Calculated properties

With optB88-vdW//rev-vdW-DF2, we obtain for the dissociation of adsorbed CoH into adsorbed Co and H on Co(0001) (remark: this method puts whole depositions too far uphill) a reaction energy (each species adsorbed separately) of -0.31 eV.

With rev-vdW-DF2, we obtain for formation of cyclo[C(CH3)(NCH3)N(CH3)Si]* and H* from cyclo[C(CH3)(NCH3)N(CH3)SiH]* on the Ir(111) facet (remark: not checked against measurements; a bond is so stretched that an adsorbate may be little more than its pieces) a reaction energy (each species adsorbed separately) of -0.71 eV.

Calculations on the reaction MeSO3H → O3SMe* + H* (by O-H scission; MeSO3H = methanesulfonic acid) on amorphous Al2O3 with 7.2 OH per nm² (1.11 nm² cell) with ωB97M-V//r2SCAN+rVV10 (remark: not checked against measurements; one patch of a glass that a learned potential made; the slab has a lower form) yield a reaction energy (from the separated reactants to the adsorbed products) of -1.65 eV.

With optB88-vdW//rev-vdW-DF2, we obtain for scission of SiHN(CH3)2* into SiN(CH3)2* and H* on Si-terminated MnP-type RhSi(011) (cell axes ordered b < a < c) (remark: not checked against measurements) a reaction energy (each species adsorbed separately) of 0.36 eV.